Computed values

Calculations on Ga4SeSTe4 in Cm, monoclinic with HSE06 yield an atomic volume of 29.9 A^3/atom.